Crystal  Case  Functional  Remark  Result
O interstitial defect in amorphous InGaZnO4, cooling rate = 3 K/ps  at a site where it rests at charge 0 as a peroxide ion, with O bonded to Ga at 1.98 Å, In at 2.39 Å, In at 2.48 Å, and O bonded to Zn at 2.09 Å, Zn at 2.12 Å, Ga at 2.13 Å, Fermi level at the conduction band minimum, against ½O2  r2SCAN  a learned potential made the glass; not checked against measurements, and a related check on crystals missed; one site in one model; includes a lasting rearrangement of the glass  formation energy in charge state -2 -0.53 eV
amorphous indium gallium zinc oxide with an atomic ratio of In:Ga:Zn = 3:1:1  Zn atom (bonded to 4 O; 2.98 Å from the defect) at an O vacancy holding one H (charge +1; as H on metal; the missing O was bonded to 2 In and 1 Zn; nearest metals In at 1.9 Å, In at 2.2 Å, Zn at 3.0 Å, Ga at 3.2 Å and In at 3.7 Å)  r2SCAN  such values missed their lab check; a learned potential made the glass; includes a lasting rearrangement of the glass  nuclear quadrupole coupling constant C_Q of ⁶⁷Zn -23.8 MHz; EFG asymmetry parameter η 0.55
*Ta(NH)F5 → *Ta(HF)NF4 on ε-TaN(10-11) (N-terminated)  -  harmonic transition-state theory on optB88-vdW//rev-vdW-DF2  the same calculation in rev-vdW-DF2 missed its lab check on barriers; a lower path, on which other bonds change too, may exist; the barrier may be far too high, as the path may not begin at the reactant's lowest pose; only an estimate, as no saddle converged  log10 of the forward rate constant in s⁻¹ at 200 °C -8.2; log10 of the forward rate constant in s⁻¹ at 300 °C -4.4; log10 of the forward rate constant in s⁻¹ at 400 °C -1.6; log10 of the reverse rate coefficient in s⁻¹ at 300 °C 8.0
amorphous indium gallium zinc oxide with an atomic ratio of In:Ga:Zn = 1:4:1  Ga atom (neighbours O at 1.82, 1.87 and 1.91 Å; nearest metal Zn at 2.61 Å; 3.89 Å from the defect) with the most spin in its sphere at an O vacancy holding one H (charge 0; as H on metal; the missing O was bonded to 1 In, 1 Ga and 2 Zn; nearest metals Zn at 1.7 Å, Zn at 1.9 Å, Ga at 2.2 Å, In at 2.4 Å and Ga at 3.5 Å)  LAK on r²SCAN geometries  a learned potential made the glass; this form is never the stable one in HSE06  s contribution to the local spin moment in the PAW sphere 0.092 electrons; p component of the local spin magnetization in the PAW sphere 0.099 electrons; l = 2 spin population in the atom's PAW augmentation sphere 0.016 electrons
ZnO (P63mc) at a doping level of 2.6×10²¹ cm⁻³ (6.25% substitution of Zn by Sb)  periodic array of neutral dopants, at the undoped r2SCAN lattice, site symmetry 1, no spin-orbit coupling  LAK on r²SCAN geometries  not checked against measurements; another form is close in energy, and other methods may prefer it  calculated average position of the impurity-derived gap band with respect to the valence band top 0.25 eV; calculated lower edge of the impurity band (IB) in the bandgap relative to E_V 0.02 eV; calculated upper limit of the impurity-induced band of gap states above the valence band maximum (VBM) 0.43 eV; filling fraction of the dopant-induced band in the gap 100 %; Sb character of the in-gap impurity band 21 %; weight of the in-gap impurity band on the neighbors of Sb 54 %
loss of one H atom from adsorbed CH3CH2C to the Ru(0001) surface, leaving CH3CHC* and H*  -  optB88-vdW//rev-vdW-DF2  the same calculation in rev-vdW-DF2 missed its lab check  activation energy from the adsorbed reactant 0.46 eV
bare W(110)  reaction MoCl5 → MoCl4* + Cl* at a full inhibitor layer of bis(dimethylamino)dimethylsilane (bound by SiMe2(NMe2)2 → SiC4H12N* + C2H6N*; 1.3 per nm²), 1.48 nm² cell, gas at 10 Pa  transition-state theory on r²SCAN+rVV10  not checked against measurements; an unconfirmed saddle; the inhibitors move aside, over an unknown barrier; with estimated vibrations  log10(k_−1/s⁻¹) for the reverse step at 400 °C 11.3; log10 of the reaction probability per impingement at T = 400 °C 0.0
a-SiO2 (4.1 OH/nm²)  reaction O-H* + HfCp2Me2 → O-Hf(C5H5)2Me* + CH4 (HfCp2Me2 = bis(cyclopentadienyl)dimethylhafnium) at a full inhibitor layer of trimethoxy(propyl)silane (bound by Si(nPr)(OMe)3 + H* → SiC5H13O2* + CH4O; 2.8 per nm²), 1.45 nm² cell  ωB97M-V//r²SCAN+rVV10  not checked against measurements; from a constrained structure, not a true saddle; one patch of a glass that a learned potential made; the slab has a lower form  transition-state level, with the zero of energy at the separated reactants 3.55 eV; energy barrier with respect to the adsorbed state 4.26 eV; change in transition-state energy on inhibition, inhibited minus uninhibited, most favourable site on each surface 4.21 eV
wurtzite AlN with Zn on 8.33% of the cation sites and Si on 8.33% of the cation sites  (0001) film at +2% biaxial strain, one quasi-random Al40Zn4Si4N48 cell  r²SCAN+rVV10  this method missed its lab check  high-frequency relative permittivity ε_∞ perpendicular to c 4.39; optical dielectric constant along the c-axis 4.56
isolated neutral Mg–Ar atom pair  lowest electronic state found, relative to the separate atoms  scalar-relativistic ωB97M-V  not checked against measurements  interaction energy ΔE_int at 2.6 Å 0.518 eV; interaction energy ΔE_int at 2.8 Å 0.316 eV; interaction energy ΔE_int at 3 Å 0.186 eV; interaction energy ΔE_int at 3.25 Å 0.088 eV; interaction energy ΔE_int at 3.5 Å 0.035 eV; interaction energy ΔE_int at 3.75 Å 0.008 eV
gas-phase electron-impact dissociative ionization e + MoClI → MoI⁺ + Cl + 2e  -  PBE0-D3(BJ)//ωB97X-D3(BJ)  not checked against measurements  thermochemical threshold E_th(0 K) 11.64 eV
wurtzite AlN with Ga on 4.17% of the cation sites and Y on 4.17% of the cation sites  stress-free, one quasi-random Al44Ga2Y2N48 cell  HSE06  this method missed its lab check  calculated VBM–CBM gap (counting any defect levels) 5.25 eV
(Zn, F) co-doped rutile TiO2 with 1 Zn replacing Ti and 2 F replacing O in 8 formula units  lowest arrangement found, stress-free, space group C2/m, the ideal rutile cell's axes a ≤ b  r²SCAN+rVV10  this method missed its lab check; undoped rutile TiO2 comes out much too soft  ω_soft (E ∥ a) 74 cm-1; soft-mode frequency ω_s in the b direction 74 cm-1; c-axis soft-mode frequency 121 cm-1; relative weight of the soft mode in the phonon part of the permittivity (E ∥ a) 0.52; soft-mode fraction of the ionic dielectric constant along b 0.52; soft-mode fraction of the ionic dielectric constant along c 0.10
AlN (wurtzite), Mg content 4.17% and Sn content 4.17% of cation sites  stress-free, one quasi-random Al44Mg2Sn2N48 cell  HSE06  -  √(C_33^D/ρ) 10.58 km/s
gaseous CoCp(CNMe)  name: (cyclopentadienyl)(methyl isocyanide)cobalt  binary-encounter-Bethe (BEB) theory on Hartree-Fock orbitals with an ωB97M-V threshold  not checked against measurements; Hartree-Fock's electronic state may differ from DFT's  Maxwellian EII rate coefficient at kT_e = 2 eV 1.2e-15 m³/s; Maxwellian EII rate coefficient at kT_e = 3 eV 6.5e-15 m³/s; Maxwellian EII rate coefficient at kT_e = 5 eV 3.1e-14 m³/s; Maxwellian EII rate coefficient at kT_e = 10 eV 1.4e-13 m³/s
gas-phase reaction SiCl3N(C(CH3)(NCH(CH3)2))(CH(CH3)2) → SiCl3N(C(CH3)(NCHCH3))(CH(CH3)2) + CH3  -  ωB97M(2)//PBE0-D3(BJ)  not checked against measurements  298 K enthalpy of reaction 331.8 kJ/mol